| Crystal | Case | Theory | Isotropic ¹¹B hyperfine coupling constant [MHz] | ¹¹B anisotropic hyperfine constant b (A∥ = a + 2b) [MHz] | C_Q(¹¹B) [MHz] | Spin-up minus spin-down electron count in the atom's Voronoi cell [electrons] |
|---|---|---|---|---|---|---|
| c-BN | substitutional Ti impurity at the B site (Ti_B), charge 0, spin 1/2, about D2d symmetry, nucleus: B with 4 N at 1.53 to 1.58 Å, 2.61 Å from the atom with the most spin, mean of 4 alike | DD-PBE0 on HSE06 geometries | -0.60 | 1.26 | 0.31 | 0.002 |